We ran rev-vdW-DF2 on AlClF₂ adsorbed on the Al/Co-terminated CoAl(110) surface and found that its shortest bond from adsorbate Al to surface Co is 2.35 Å, its shortest bond from adsorbate Al to surface Al is 2.76 Å, its shortest bond from adsorbate Cl to surface Co is 2.38 Å, its shortest bond from adsorbate F to surface Al is 1.93 Å, its Al-Cl bond length within the adsorbate is 2.31 Å and its longest Al-F bond length within the adsorbate is 1.81 Å.